DFT results

Crystal; System; Functional; Remark; Result
uncovered, distorted (100) face of TaN in its cubic phase; "surface Ta atom (bonded to 5 N, and to Si of the adsorbate; 0.6 Å below the adsorbate-free surface's top heavy atom) beside reacted SiHCl3 (split into Cl2HSi (on Ta) and Cl (on Ta)), coverage 0.65 × 10¹⁴ cm⁻²"; PBEsol ΔSCF on r2SCAN+rVV10 geometries; "its lab check passed, but had no case like this; the thin slab distorts; the surface is metastable, as it has a lower form; the slab is probably too thin, so it may be 0.4 eV off; other products may be lower"; core-level Ta 4f7/2 binding-energy shift (relative to the substrate's own line) -0.43 eV
α-cristobalite SiO2(101) with 4.9 Q³ silanols/nm²; "Ta atom (in Cl3HTa; bonded to H and 3 Cl, and to 2 O of the surface) of the adsorbed product of the step O-TaCl4* + SiH4 → O-TaHCl3* + SiH3Cl (earlier: TaCl5 binds at O-H and loses Cl as HCl), coverage 0.61 × 10¹⁴ cm⁻²"; HSE06 ΔSCF on r2SCAN+rVV10 geometries; "not checked against measurements; the product may have lower forms; less sure for a transition metal in a compound"; core-level Ta 4f7/2 binding-energy shift (relative to Ta bonded to 5 Cl in gaseous TaCl5) -1.22 eV